Simulation summary

GGA-PBEsol gives Sn on the Al site in Al4CuPt (I422, tetragonal) (1 in 16) a substitution energy of 0.45 eV.
r2SCAN+rVV10 predicts that Nb substituting for Mo (next to 6 S) in Mo2S3Te (P3m1) (1 in 8) (remark: doubtful: it includes the strain energy of another functional's geometry) has a substitution energy of -1.14 eV.
PBE+D3 gives Li on the Zn site (site 1 of 4) in Zn2MgO3 (Cm, monoclinic) (1 in 12) (remark: doubtful: it includes the strain energy of another functional's geometry) a substitution energy of 0.61 eV.
GGA-PBEsol predicts that In substituting for Pb in PbCdSe2 (R-3m) (1 in 7) (remark: doubtful) has a substitution energy of 0.34 eV.
GGA-PBE gives Cl substituting for O (next to 3 Mg and 2 Zn) in MgZnO2 (P-6m2) (1 in 16) a substitution energy of 4.07 eV.
PET-OMat-S (machine-learned potential) gives B on the C site (site 5 of 5) in ordered Sn0.4Si0.6C (P3m1, trigonal) (1 in 15) a substitution energy of 1.05 eV.
GGA-PBEsol predicts that Ga substituting for Zn (site 1 of 3) in MgZn3O4 (P3m1) (1 in 12) (remark: doubtful: it includes the strain energy of another functional's geometry) has a substitution energy of -0.21 eV.
RPBE predicts that Pb on the Al site in ordered InAl0.5Ga0.5O3 (R3, rhombohedral) (1 in 4) (remark: doubtful: it includes the strain energy of another functional's geometry) has a substitution energy of 6.44 eV.
GGA-PBE predicts that Pb substituting for Ge in Si4Ge3C (P-43m) (1 in 12) has a substitution energy of 1.67 eV.
GGA-PBE gives Ba substituting for Y (site 2 of 2) in Y2TaNbO8 (C2) (1 in 4) a substitution energy of 5.16 eV.
r2SCAN+D3(BJ) predicts that Al on the Zn site in ordered Mg0.6Zn0.4O (R-3m, rhombohedral) (1 in 14) (remark: doubtful) has a substitution energy of -1.45 eV.
GGA-PBE gives Li on the Mg site in GaLaMg (P31m, trigonal) (1 in 9) (remark: doubtful: it includes the strain energy of another functional's geometry) a substitution energy of 0.15 eV.
GGA-PBE predicts that Al on the Si site in tetragonal tungsten disilicide (1 in 18) (remark: doubtful: it includes the strain energy of another functional's geometry) has a substitution energy of 0.13 eV.
r²SCAN gives Sn on the Sb site (next to 1 Ga and 3 In) in Ga2InAsSb2 (P3m1, trigonal) (1 in 8) a substitution energy of 0.71 eV.
SevenNet-0 (machine-learned potential) predicts that Cl on the O site (site 3 of 10) in ScYSiO5 (C2, monoclinic) (1 in 20) has a substitution energy of 4.19 eV.
MACE-MPA-0 (machine-learned potential) gives Sb on the Ge site (site 6 of 7) in ordered Ge0.875Sn0.125 (P3m1, trigonal) (1 in 28) a substitution energy of 0.31 eV.